First-principles data

[DFT-r2SCAN] Hf2Ir5Ga [Pbam]: Ir–Ga nearest-neighbor distance = 2.63 angstrom, Hf–Ir nearest-neighbor distance = 2.73 angstrom, nearest-neighbour Ir–Ir distance = 2.74 angstrom
[DFT-r2SCAN] SrRh4Sb2 [P42/mnm]: plasma energy = 3.55 eV, Fermi-surface rms average of vF = 3.79 ×10⁵ m/s, ρ0λ product = 15.5 ×10⁻¹⁶ Ω m², smallest intraband plasma frequency = 2.48 eV, Drude plasma energy (maximum over directions) = 5.05 eV, best-axis ρλ = 7.52 ×10⁻¹⁶ Ω m²